DFT (r2SCAN) run on Be2GeS4 (space group I-4, tetragonal) finished: electronic permittivity by r2SCAN = 5.62